DFT (r2SCAN) predicts that trigonal MgTi2N3 (magnesium titanium nitride) (P-3m1, No. 164) has a G of 184 GPa and a Young's modulus of elasticity of 440 GPa.
Boltzmann equation in r2SCAN+rVV10 predicts that monoclinic OsSbSe (P21/c, No. 14) has a fractional contribution of intermode tunnelling to κph at T = 300 K from the phonon Boltzmann equation in r2SCAN of 0.41 %, a ratio of maximum to minimum directional lattice thermal conductivity at 300 K from the Boltzmann transport equation with the r2SCAN functional of 1.22, a smallest eigenvalue of the κL tensor at 300 K (r2SCAN-BTE) of 21.15 W/mK, a r2SCAN Boltzmann-equation mean phonon linewidth relative to frequency at 300 K of 0.23 % and a mean phonon thermal conductivity κph at 300 K calculated using r2SCAN with van der Waals corrections of 23.1 W/mK.
DFT (r2SCAN) gives trigonal intermetallic Rh2Au (P-3m1, No. 164) a volume per atom of 15 Å³ per atom.
Boltzmann equation in PET-MAD, on a structure that the potential relaxed and DFT didn't predicts that orthorhombic YScO3 (yttrium scandium oxide) (Pnma, No. 62) (temperature: 300) has a coherence (tunnelling) conductivity normalised to total κL at 300 K (BTE, MLIP force constants) of 12.00 %, a MLIP-BTE ratio of four-phonon to total scattering for heat-conducting modes at T = 300 K of 8.0 %, a phonon MFP at 50% of cumulative κL at 300 K from the Boltzmann transport equation with an MLIP of 21.1 nm, a lattice thermal conductivity κa at 300 K (Boltzmann transport, ML potential) of 3.69 W/mK, a bb component of the lattice thermal conductivity tensor at 300 K (BTE with MLIP force constants) of 4.62 W/mK and a c-axis phonon thermal conductivity κph at T = 300 K (Boltzmann transport equation, MLFF) of 5.11 W/mK. In the lab, YScO3 (cubic sesquioxide, Ia-3) shows a thermal conductivity of 4.1 W/(m K) (single crystal, undoped).